{"compound": "ordered AlP₀.₄As₀.₄Sb₀.₂", "space_group": "R3m", "method": "SevenNet-l3i5 (machine-learned potential)", "bulk modulus K [GPa]": 64}
{"compound": "NbMnRuIr", "space_group": "F4̄3m", "method": "GGA-PBEsol", "bulk modulus K [GPa]": 246}
{"compound": "NbCo₃C₄", "space_group": "Pm3̄m", "method": "HSE06", "bulk modulus K [GPa]": 289}
{"compound": "K₄TlInCl₆", "space_group": "C2/m", "method": "GGA-PBEsol", "bulk modulus K [GPa]": 20}
{"compound": "BaSrIn2I6", "space_group": "R3", "method": "SevenNet-l3i5 (machine-learned potential)", "bulk modulus K [GPa]": 6}
{"compound": "PtNiCuRu", "space_group": "Imm2", "method": "r²SCAN", "bulk modulus K [GPa]": 242}
{"compound": "HfNi6Zn", "space_group": "P-6m2", "method": "MACE-MPA-0 (machine-learned potential)", "bulk modulus K [GPa]": 167}
{"compound": "Hf₂Ta₂V₃C₇", "space_group": "R3m", "method": "MACE-MPA-0 (machine-learned potential)", "bulk modulus K [GPa]": 306}
{"compound": "W₂Mo₅", "space_group": "I4/mmm", "method": "EAM (force field)", "bulk modulus K [GPa]": 286}
{"compound": "Ti₈CdCu₃", "space_group": "C2/m", "method": "PET-MAD-S 1.6 (machine-learned potential)", "bulk modulus K [GPa]": 111}
{"compound": "Ag4PdSn", "space_group": "C2", "method": "r²SCAN", "bulk modulus K [GPa]": 106}
{"compound": "Ta₂NiGe", "space_group": "P2₁/m", "method": "PET-OMat-S (machine-learned potential)", "bulk modulus K [GPa]": 188}
{"compound": "Cu3IrIn8", "space_group": "Pm-3m", "method": "PET-MAD-S 1.6 (machine-learned potential)", "bulk modulus K [GPa]": 76}
{"compound": "TiCoSi₄", "space_group": "R3̄m", "method": "GGA-PBEsol", "bulk modulus K [GPa]": 150}
{"compound": "Ag₃Zn₃Ga₂", "space_group": "C2/m", "method": "PET-OMAD-S (machine-learned potential)", "remark": "doubtful: it relaxed to a cell whose proportions differ from the given one's by over 8%", "bulk modulus K [GPa]": 86}
{"compound": "ordered VZn₁.₅Hg₀.₅Ga", "space_group": "Fmmm", "method": "HSE06", "bulk modulus K [GPa]": 124}
{"compound": "ordered ZnS₀.₄Se₀.₂Te₀.₄", "space_group": "Cm", "method": "Stillinger-Weber (force field)", "bulk modulus K [GPa]": 84}
{"compound": "In₄Au₈Bi₃Sb", "space_group": "Fmm2", "method": "PET-OMat-S (machine-learned potential)", "bulk modulus K [GPa]": 66}
{"compound": "TaMoS₃Te", "space_group": "P2/m", "method": "rVV10", "bulk modulus K [GPa]": 48}
{"compound": "PbSbO₂I", "space_group": "Cmcm", "method": "GGA-PBEsol", "bulk modulus K [GPa]": 48}
{"compound": "Ca₂SCl₂", "space_group": "R3̄m", "method": "vdW-DF-C09", "bulk modulus K [GPa]": 29}
{"compound": "ordered Hf₀.₅Ti₂.₅NbN₄", "space_group": "I4/mmm", "method": "r²SCAN", "bulk modulus K [GPa]": 298}
{"compound": "ordered Mg₀.₄Cd₀.₂Hg₀.₄Te", "space_group": "C222", "method": "PET-MAD-S 1.6 (machine-learned potential)", "bulk modulus K [GPa]": 38}
{"compound": "Ti3FeN", "space_group": "Cmcm", "method": "GGA-PBEsol", "bulk modulus K [GPa]": 205}
{"compound": "Nb₂NiSi₂", "space_group": "Immm", "method": "PET-OMat-S (machine-learned potential)", "bulk modulus K [GPa]": 190}
{"compound": "Nb3WCN3", "space_group": "P3m1", "method": "MACE-MPA-0 (machine-learned potential)", "bulk modulus K [GPa]": 357}
{"compound": "Y₂Ni₈InSnAl₄", "space_group": "C2/m", "method": "GGA-PBEsol", "bulk modulus K [GPa]": 101}
{"compound": "V₂In", "space_group": "I4/mmm", "method": "PET-OMAD-S (machine-learned potential)", "bulk modulus K [GPa]": 137}
{"compound": "Ba₃Hf₂ZrP₆", "space_group": "C2/m", "method": "GGA-PBEsol", "bulk modulus K [GPa]": 77}
{"compound": "LaLuO₂Te", "space_group": "I4mm", "method": "HSE06", "bulk modulus K [GPa]": 80}
{"compound": "Pb₃CdSnS₅", "space_group": "R3m", "method": "MACE-MPA-0 (machine-learned potential)", "bulk modulus K [GPa]": 54}
{"compound": "Cd₄PdPtCu₆", "space_group": "R3̄m", "method": "PET-OMat-S (machine-learned potential)", "bulk modulus K [GPa]": 111}